{"formula": "Ga4AlN5", "sg": "#166", "xc": "SevenNet-l3i5 (machine-learned potential)", "heat of formation [eV atom⁻¹]": -0.2}
{"formula": "Nb3C2", "sg": "P63/mmc", "xc": "LDA", "remark": "doubtful: it includes the strain energy of another functional's geometry", "heat of formation [eV atom⁻¹]": -0.4}
{"formula": "InGaAsP", "sg": "#25", "xc": "TPSS", "heat of formation [eV atom⁻¹]": -0.3}
{"formula": "Ba5As3H", "sg": "#193", "xc": "PBEsol", "heat of formation [eV atom⁻¹]": -1.0}
{"formula": "Hf4TaC5", "sg": "#166", "xc": "PBE", "heat of formation [eV atom⁻¹]": -1.0}
{"formula": "cubic BaPbO3", "sg": "Pm-3m", "xc": "SevenNet-0 (machine-learned potential)", "heat of formation [eV atom⁻¹]": -1.7}
{"formula": "W4S4Se3Te", "sg": "#6", "xc": "LDA", "remark": "doubtful: it includes the strain energy of another functional's geometry", "heat of formation [eV atom⁻¹]": -0.7}
{"formula": "Hf2TiMoSi4", "sg": "#47", "xc": "PBE", "heat of formation [eV atom⁻¹]": -0.3}
{"formula": "SrPbY4O8", "sg": "#38", "xc": "MACE-MPA-0 (machine-learned potential)", "heat of formation [eV atom⁻¹]": -3.2}
{"formula": "tetragonal perovskite PbTiO3", "expt.": "formation enthalpy -1145.2 kJ/mol (tetragonal, 298 K)", "xc": "MS2", "remark": "doubtful: it relaxed to a cell whose proportions differ from the given one's by over 8%", "heat of formation [eV atom⁻¹]": -2.5}
{"formula": "LaSc2S4Cl", "sg": "#123", "xc": "PBE", "heat of formation [eV atom⁻¹]": -2.0}
{"formula": "In3GaP3Bi", "sg": "Pmm2", "xc": "PBEsol", "heat of formation [eV atom⁻¹]": -0.1}
{"formula": "WMo3SeTe7", "sg": "#6", "xc": "optB88-vdW", "heat of formation [eV atom⁻¹]": -0.2}
{"formula": "In2AsSb", "sg": "#115", "xc": "revPBE", "heat of formation [eV atom⁻¹]": -0.2}
{"formula": "HfCr3N4", "sg": "#65", "xc": "MACE-MPA-0 (machine-learned potential)", "heat of formation [eV atom⁻¹]": -0.7}
{"formula": "Ca2TiSnO6", "sg": "#87", "xc": "PBE", "heat of formation [eV atom⁻¹]": -2.6}
{"formula": "K2TaNbO6", "sg": "#123", "xc": "r2SCAN", "remark": "doubtful: it includes the strain energy of another functional's geometry", "heat of formation [eV atom⁻¹]": -2.9}
{"formula": "TaMoCo6", "sg": "P4/mmm", "xc": "PBE", "remark": "doubtful: it includes the strain energy of another functional's geometry", "heat of formation [eV atom⁻¹]": -0.1}
{"formula": "MnCo", "sg": "#187", "xc": "MACE-MPA-0 (machine-learned potential)", "heat of formation [eV atom⁻¹]": 0.0}
{"formula": "Li4Rh2ZnPb", "sg": "#160", "xc": "MACE-MPA-0 (machine-learned potential)", "heat of formation [eV atom⁻¹]": -0.3}
{"formula": "CoNiSi4", "sg": "#123", "xc": "LDA", "heat of formation [eV atom⁻¹]": -0.6}
{"formula": "B2NP", "sg": "#156", "xc": "PBE+D3(BJ)", "heat of formation [eV atom⁻¹]": 0.0}
{"formula": "WSeO6", "sg": "#51", "xc": "PBE", "heat of formation [eV atom⁻¹]": -1.0}
{"formula": "BaTaIr6Si4", "sg": "#191", "xc": "PBE", "remark": "doubtful: it includes the strain energy of another functional's geometry", "heat of formation [eV atom⁻¹]": -0.3}
{"formula": "SnCdSeTe", "sg": "#25", "xc": "PBEsol", "heat of formation [eV atom⁻¹]": -0.3}
{"formula": "W2Mo2S7Se", "sg": "Pm", "xc": "PBE+D3(BJ)", "heat of formation [eV atom⁻¹]": -0.9}
{"formula": "CdZnAsBr", "sg": "#160", "xc": "PBEsol", "heat of formation [eV atom⁻¹]": -0.3}
{"formula": "BaPbTiSnO6", "sg": "#40", "xc": "revPBE", "remark": "doubtful: it includes the strain energy of another functional's geometry", "heat of formation [eV atom⁻¹]": -2.1}
{"formula": "Mo2Se3Te", "sg": "#156", "xc": "PBE", "remark": "doubtful: it includes the strain energy of another functional's geometry", "heat of formation [eV atom⁻¹]": -0.5}
{"formula": "Ru3Pt", "sg": "#25", "xc": "PET-OMAD-S (machine-learned potential)", "heat of formation [eV atom⁻¹]": 0.1}
{"formula": "B4N3P", "sg": "#187", "xc": "r2SCAN+D3(BJ)", "remark": "doubtful: it includes the strain energy of another functional's geometry", "heat of formation [eV atom⁻¹]": -0.4}
{"formula": "CaSnO3", "sg": "#160", "xc": "r2SCAN", "heat of formation [eV atom⁻¹]": -2.4}